DFT results

amorphous Al₂O₃ with 7.2 F per nm², with adsorbed NF₃, coverage 0.90 per nm², intact / rev-vdW-DF2//r²SCAN+rVV10 (remark: not checked against measurements; partly dissociated, with a bond stretched by over 18%; one small patch, and a learned potential made the glass; the surface is metastable, as it has a lower form; at best metastable, as a reacted form is lower in r2SCAN+rVV10) / adsorption energy (negative if bound) -0.45 eV